Calculated properties

Task: estimate the r²SCAN+rVV10 result for W2HfMoS4Se4 (Pm) (remark: doubtful: it includes the strain energy of another functional's geometry).
Answer: formation enthalpy -0.93 eV atom⁻¹

Task: estimate the PW91 result for Sr₂HfTiO₆ (Fm3̄m).
Answer: formation enthalpy -3.27 eV atom⁻¹

Q: What does vdW-DF-cx give for a sheet of AlNbN2Br2 (Pm) (1 layer)?
A: The formation enthalpy is -1.10 eV atom⁻¹.

Task: estimate the MACE-MPA-0 (machine-learned potential) result for In₂ScAlO₆ (R3).
Answer: formation enthalpy -2.52 eV atom⁻¹

Task: estimate the WC result for Bi₂NbVO₈ (I4̄m2) (remark: doubtful: it includes the strain energy of another functional's geometry).
Answer: formation enthalpy -2.02 eV atom⁻¹

Q: What does r²SCAN+rVV10 give for cubic PdSe₂ (remark: doubtful: it includes the strain energy of another functional's geometry)?
A: The formation enthalpy is -0.30 eV atom⁻¹.

Task: estimate the DFT (PBE) result for Cu₃Sn (P6₃/mmc).
Answer: formation enthalpy 0.01 eV atom⁻¹
When Cu3Sn (ε) is measured, the formation enthalpy is -30 kJ/mol.

Q: What does DFT (PBEsol) give for CoPtSi₂ (Pmn2₁)?
A: The formation enthalpy is -0.68 eV atom⁻¹.

Q: What does DFT (PBEsol) give for IrPtSi₂ (P2₁/m) (remark: doubtful: it includes the strain energy of another functional's geometry)?
A: The formation enthalpy is -0.78 eV atom⁻¹.

Task: estimate the DFT (PBE) result for Na₂LiTe₃ (Cmcm) (remark: doubtful: it includes the strain energy of another functional's geometry).
Answer: formation enthalpy -0.69 eV atom⁻¹

Task: estimate the DFT (PBE) result for MnCoNi6 (P4/mmm).
Answer: formation enthalpy -0.05 eV atom⁻¹

Q: What does PBE+D3(BJ) give for Al₂NP (R3m) (remark: doubtful: it includes the strain energy of another functional's geometry)?
A: The formation enthalpy is -0.71 eV atom⁻¹.

Task: estimate the PW91 result for CdZnTe₂ (P3m1) (remark: doubtful: it includes the strain energy of another functional's geometry).
Answer: formation enthalpy -0.44 eV atom⁻¹

Q: What does DFT (PBE) give for Co3Fe (Pm-3m)?
A: The formation enthalpy is 0.01 eV atom⁻¹.

Q: What does DFT (PBE) give for CsSb₂S₄ (P1̄)?
A: The formation enthalpy is -0.53 eV atom⁻¹.

Q: What does DFT (PBEsol) give for LuVSe₄ (I4₁/amd)?
A: The formation enthalpy is -0.90 eV atom⁻¹.

Task: estimate the DFT (PBEsol) result for Fe6CoNiB8 (C2).
Answer: formation enthalpy -0.44 eV atom⁻¹

Q: What does rSCAN give for HfZr2TiN4 (Pmm2) (remark: doubtful: it includes the strain energy of another functional's geometry)?
A: The formation enthalpy is -1.97 eV atom⁻¹.

Task: estimate the DFT (PBE) result for NbAs₂ (C2/m) (remark: doubtful: it includes the strain energy of another functional's geometry).
Answer: formation enthalpy -0.52 eV atom⁻¹

Task: estimate the PET-MAD-S 1.6 (machine-learned potential) result for LiAgF₄ (P2₁/c).
Answer: formation enthalpy -1.87 eV atom⁻¹

Task: estimate the DFT-LDA result for Sn₅S₄Se₆ (P3̄m1) (remark: doubtful: it includes the strain energy of another functional's geometry).
Answer: formation enthalpy -0.37 eV atom⁻¹

Q: What does PET-MAD-S 1.6 (machine-learned potential) give for a freestanding sheet of AgSiF₆ (P1̄) (1 layer) (remark: doubtful: it includes the strain energy of another functional's geometry)?
A: The formation enthalpy is -2.51 eV atom⁻¹.

Task: estimate the r2SCAN meta-GGA result for FeCo8Se8 (Fm-3m) (remark: doubtful: it includes the strain energy of another functional's geometry).
Answer: formation enthalpy -0.16 eV atom⁻¹

Q: What does optB86b-vdW give for Nb₂As₃P (Cm) (remark: doubtful: it includes the strain energy of another functional's geometry)?
A: The formation enthalpy is -0.58 eV atom⁻¹.

Q: What does SevenNet-l3i5 (machine-learned potential) give for SnSi₅C₃Ge₃ (P3m1)?
A: The formation enthalpy is 0.30 eV atom⁻¹.

Q: What does DFT-LDA give for SnSiO4 (P21) (remark: doubtful: it includes the strain energy of another functional's geometry)?
A: The formation enthalpy is -2.28 eV atom⁻¹.

Task: estimate the DFT (PBEsol) result for CuPt-ordered GaAlAs₂.
Answer: formation enthalpy -0.37 eV atom⁻¹

Task: estimate the rev-vdW-DF2 result for Co₄Cu₇Si (P4̄3m) (remark: doubtful: it includes the strain energy of another functional's geometry).
Answer: formation enthalpy 0.52 eV atom⁻¹

Q: What does SevenNet-l3i5+D3(BJ) (machine-learned potential) give for BiSbTe₃ (P2/m)?
A: The formation enthalpy is -0.19 eV atom⁻¹.

Task: estimate the DFT (PBEsol) result for Pb₃SeTe₂ (P3̄m1).
Answer: formation enthalpy -0.42 eV atom⁻¹

Q: What does DFT (PBEsol) give for Ag₃NbS₄ (P4̄3m)?
A: The formation enthalpy is -0.48 eV atom⁻¹.

Task: estimate the RPBE result for Li8Na4Hg3Pb (Pm-3m) (remark: doubtful: it includes the strain energy of another functional's geometry).
Answer: formation enthalpy -0.32 eV atom⁻¹